DFT results

We ran rev-vdW-DF2//r²SCAN+rVV10 on the reaction Ga* + CF3COOH(g) → Ga(CF3COO)* + H* (on O) at a top Ga atom (originally bonded to 3 O) on unmodified β-Ga2O3(010) surface (surface unit cell of 1.37 nm²) (remark: not checked against measurements; the surface is metastable, as it has a lower form) and found that its reaction energy of the ligand's uptake is -3.01 eV.

When the reaction Sc(acac)2* + F* + Sn(acac)2(g) → Sc(acac)3* + SnF(acac)(g) at a top Sc atom (originally bonded to 5 F) on five-coordinate site of ScF3(100) (surface unit cell of 1.62 nm²) is calculated with HSE06-D3(BJ)//r²SCAN+rVV10 (remark: not checked against measurements; a state may be metastable; crowded by its periodic images; includes a rearrangement of the surface), the reaction energy of the ligand's uptake is 1.64 eV.

We ran rev-vdW-DF2//r²SCAN+rVV10 on the reaction Ga(NMe2)* + F* + Ga(NMe2)3(g) → Ga(NMe2)2* + GaF(NMe2)2(g) at a top Ga atom (originally bonded to 5 F) on GaF3(01-12) at its fivefold site (2.01 nm² cell) (remark: not checked against measurements; a state may be metastable; a structure isn't fully relaxed; its electronic state is in doubt) and found that its reaction energy of the ligand's uptake is -1.44 eV.

When the reaction Zn* + CH3CN(g) → Zn(CH3CN)* at a top Zn atom (originally bonded to 4 Cl) on ZnCl2(100) (δ polymorph) (surface unit cell of 1.82 nm²) is calculated with HSE06-D3(BJ)//r²SCAN+rVV10 (remark: not checked against measurements), the reaction energy of the ligand's uptake is -0.46 eV.

We ran rev-vdW-DF2//r²SCAN+rVV10 on the reaction Hf* + F* + Sn(acac)2(g) → Hf(acac)* + SnF(acac)(g) at a top Hf atom (originally bonded to 6 F) on HfF4 in the amorphous phase (surface unit cell of 1.39 nm²) (remark: not checked against measurements; one site of one small amorphous model) and found that its reaction energy of the ligand's uptake is -1.05 eV.

We ran RPBE//r²SCAN+rVV10 on the reaction Ni(CF3COO)* + Cl* + CF3COOH(g) → Ni(CF3COO)2* + HCl(g) at a top Ni atom (originally bonded to 5 Cl) on (10-14)-oriented NiCl2 surface (surface unit cell of 1.44 nm²) (remark: not checked against measurements) and found that its reaction energy of the ligand's uptake is 0.74 eV.

When the reaction In(OCH3)* + F* + CH3OH(g) → In(OCH3)2* + HF(g) at a top In atom (originally bonded to 6 F) on (01-12)-oriented InF3 surface (surface unit cell of 1.17 nm²) is calculated with RPBE//r²SCAN+rVV10 (remark: not checked against measurements), the reaction energy of the ligand's uptake is 0.52 eV.

When the reaction Al(CH3)2* + F* + CH4(g) → Al(CH3)3* + HF(g) at a top Al atom (originally bonded to 3 F and 3 O) on fluorinated α-Al2O3(0001), θ(F) = 10.2 nm⁻² (1.37 nm² supercell with the surface rebuilt) is calculated with r²SCAN+rVV10 (remark: not checked against measurements; a state may be metastable; the starting site has a lower form; the surface has many rebuilt forms, and lower ones may exist), the reaction energy of the ligand's uptake is 2.24 eV.

When the reaction Ti(OCH3)3* + CH3OH(g) → Ti(OCH3)4* + H* (on O) at a top Ti atom (originally bonded to 5 O) on clean (101) surface of anatase TiO2 (surface unit cell of 1.55 nm²) is calculated with RPBE//r²SCAN+rVV10 (remark: not checked against measurements; a state may be metastable), the reaction energy of the ligand's uptake is 0.44 eV.

We ran r²SCAN+rVV10 on the reaction Ir* + Hhfac(g) → Ir(hfac)* + 0.5 H2(g) at the added Ir atom (originally bonded to 3 Ir) on Ir(111) with an adatom (1.59 nm² cell) (remark: not checked against measurements) and found that its reaction energy of the ligand's uptake is -2.03 eV.

When the reaction MgCl2* + CO(g) → MgCl2(CO)* at a top Mg atom (originally bonded to 5 O) on bare MgO(100) (1.41 nm² cell) is calculated with ωB97M-V//r²SCAN+rVV10 (remark: not checked against measurements; a state may be metastable), the reaction energy of the ligand's uptake is 0.18 eV.

When the reaction Y(acac)* + F* + Sn(acac)2(g) → Y(acac)2* + SnF(acac)(g) at a top Y atom (originally bonded to 3 O and 3 F) on fluorinated bixbyite Y2O3(111) with 3.1 F/nm² (surface unit cell of 1.94 nm²) is calculated with RPBE//r²SCAN+rVV10 (remark: not checked against measurements; a state may be metastable), the reaction energy of the ligand's uptake is 0.91 eV.